Computed values

## C₂NTaTi₂ (P3̄m1, No. 164)
r2SCAN results
calculated bandgap: 0.00 eV

## Ga₂GeMg₃O₈ (Cm, No. 8), neutral Mg_Ga defect (site 2 of 2), pure-element reservoirs, 28-atom supercell
MACE-MPA-0+D3(BJ) (machine-learned potential) results
defect formation energy: -1.05 eV